Simulation summary

r2SCAN+SOC predicts that TiScP₂ (space group I4₁/amd, No. 141) has an average DOS within approximately ±0.2 eV of the Fermi level of 0.442 states/eV per atom.
PET-OMAD-S (machine-learned potential) predicts that AlReGe (space group P4/nmm, No. 129) has an atomic volume of 14 Å^3/atom.
PBEsol predicts that In₂AgBa (space group R3m, No. 160) (remark: without LO-TO splitting) has a top zone-centre optical mode of 153 cm^-1.
HSE06 predicts that K2CuIrH6 (space group P-3m1) (+1% biaxial strain in the (0001) plane, other dimensions held) has a calculated band-gap energy of 3.2 eV.